First-principles data

DFT (r2SCAN) predicts that Sc2ON [R-3m] (rich: Sc) has a surface energy of the easiest face's energetically favored termination at the upper limit of the Sc chemical potential of 1.39 J/m².